When a nanosheet of monoclinic hafnium tin sulfide (Hf$_{2}$SnS$_{6}$) (space group C2/m) (2 monolayers) is calculated with DFT (LDA), the CBM effective mass is 0.44 m_e.

We ran DFT-PBE on Nb2AsPO10 (space group P-4m2) and found that its CBM effective mass is 1.50 m_e.

We ran DFT (LDA) on a nanosheet of trigonal SSeW (space group P$\bar{3}$m1) (2 monolayers) and found that its CBM effective mass is 0.55 m_e.

When monoclinic Cd$_{3}$HgS$_{3}$Se (space group Pm) is calculated with PBE+D3, the CBM effective mass is 0.06 m_e.

We ran DFT-PBEsol on monoclinic calcium cadmium fluoride (CaCdF$_{4}$) (space group C2/m) and found that its CBM effective mass is 0.53 m_e.

When a nanosheet of trigonal SSeZr (space group P3m1) (3 monolayers) is calculated with rev-vdW-DF2, the CBM effective mass is 0.43 m_e.

We ran revTPSS on monoclinic CsF$_{4}$N$_{4}$RbRe$_{2}$ (space group C2) (remark: doubtful) and found that its CBM effective mass is 0.47 m_e.

We ran DFT-PBE on monoclinic Nb$_{3}$O$_{10}$Sb (space group Cm) (remark: doubtful) and found that its CBM effective mass is 1.54 m_e.

We ran r2SCAN+D3(BJ) on orthorhombic Lu$_{2}$O$_{2}$S (space group Ima2) and found that its CBM effective mass is 0.51 m_e.

We ran r2SCAN+rVV10 on orthorhombic Ge$_{2}$SeTe (space group Pmc2$_{1}$) (remark: doubtful: two programs disagree under rev-vdW-DF2) and found that its CBM effective mass is 0.24 m_e.

When triclinic BiO$_{3}$PbS$_{3}$Sb (space group P1) is calculated with LAK (remark: doubtful), the CBM effective mass is 0.69 m_e.

When SnGe2SeTe2 (space group P3m1) is calculated with DFT-PBE, the CBM effective mass is 0.17 m_e.

We ran revPBE on monoclinic AgH$_{8}$Li$_{2}$N$_{4}$Na (space group C2) and found that its CBM effective mass is 0.58 m_e.

When trigonal BaO$_{9}$SnSr$_{2}$Ti$_{2}$ (space group P3m1) is calculated with DFT-PBE, the CBM effective mass is 1.26 m_e.

When a nanosheet of 4H-GaSe (1L nanosheet) is calculated with rev-vdW-DF2, the CBM effective mass is 0.15 m_e.

We ran r2SCAN+D3(BJ) on monoclinic scandium indium aluminum nitride (Sc$_{2}$InAl$_{2}$N$_{5}$) (space group Cm) and found that its CBM effective mass is 0.57 m_e.

When rhombohedral AsFMo (space group R3m) is calculated with DFT-PBE, the CBM effective mass is 0.83 m_e.

When Ag4AlGa3O8 (space group R-3m) is calculated with WC, the CBM effective mass is 0.34 m_e.

When In4Ga2AsP5 (space group Cm) is calculated with DFT-r2SCAN, the CBM effective mass is 0.08 m_e.

We ran PBE+D3 on matlockite-type ClFSr (space group P4/nmm) and found that its CBM effective mass is 0.57 m_e.

When GeZrO4 (space group P4/nbm) is calculated with AM05, the CBM effective mass is 1.02 m_e.

We ran GFN1-xTB (tight binding) on B8N4As3P (space group R3m) (remark: doubtful: the gap is so narrow that the bands may be inverted) and found that its CBM effective mass is 0.42 m_e.

When a sheet of InGaTe2 (space group P63mc) (2 layers) is calculated with PBE+D3(BJ), the CBM effective mass is 0.28 m_e.

When Sc4InN5 (space group C2/m) is calculated with DFT-r2SCAN, the CBM effective mass is 0.42 m_e.